{"compound": "La2BiI2", "space_group": "P-3m1", "method": "vdW-DF-cx", "formation energy from the elements [eV per atom]": -1.3}
{"compound": "NeAs4XeO6", "space_group": "Cm", "method": "vdW-DF3-opt2", "formation energy from the elements [eV per atom]": -1.1}
{"compound": "Ba4Bi2Co4O13", "space_group": "No. 1", "method": "r2SCAN+U", "formation energy from the elements [eV per atom]": -1.9}
{"compound": "Mo5N8Si2", "space_group": "No. 187", "method": "DFT (r2SCAN)", "formation energy from the elements [eV per atom]": -0.8}
{"compound": "Ir2NiOs", "space_group": "No. 123", "method": "DFT (r2SCAN)", "formation energy from the elements [eV per atom]": 0.0}
{"compound": "RhBr3", "space_group": "C2/m", "method": "r2SCAN+rVV10", "formation energy from the elements [eV per atom]": -0.6, "observed": "formation enthalpy = -209.3 kJ/mol, or -0.5423 eV/atom (298 K)"}
{"compound": "La2O6PtZn", "space_group": "No. 148", "method": "DFT (r2SCAN)", "formation energy from the elements [eV per atom]": -2.4}
{"compound": "Cl9Cs3Ho2", "space_group": "No. 167", "method": "r2SCAN+rVV10", "formation energy from the elements [eV per atom]": -2.6}